crystal, space group, case, theory, remark, magnetic moment per atom [Bohr magnetons per atom]
MnBiO₄, No. 141, "(110) slab, film 10.2 angstroms in thickness", HLE16, -, 0.33
TiMnS4, P2/m, "sheet, 1 layer", BEEF-vdW, -, 0.49
Rh2Co3Ni, P3m1, "(11-20) surface, 6.4 Å film", PBEsol, -, 1.14
LaFe, No. 166, "(11-20) slab, film 3.9 angstroms in thickness", HSE06, doubtful: the result may owe much to the strain of another method's geometry, 0.54